First-principles data

Crystal	Symmetry	System	Method	Result
4H-SiC	P63mc	Be on Si's site next to P on Si's site, 4H polytype, charge 0, spin 1/2, on the hexagonal site of Si and the quasi-cubic site of Si, about C1 symmetry, nucleus: P with 4 C at 1.78 to 1.84 Å, part of the defect, 4.51 Å from the atom with the most spin	HSE06	net spin on the atom (in its Voronoi cell) 0.002 electrons; net p spin on the atom (in its PAW sphere) 0.001 electrons; net d spin on the atom (in its PAW sphere) 0.001 electrons
monoclinic HfO2	P21/c	Mg on Hf's site next to Sc on Hf's site, charge 0, spin 1/2, about C1 symmetry, nucleus: Hf with 7 O at 2.03 to 2.30 Å, 2.3 Å from the atom with the most spin	PBEsol on HSE06 geometries	net spin on the atom (in its Voronoi cell) 0.000 electrons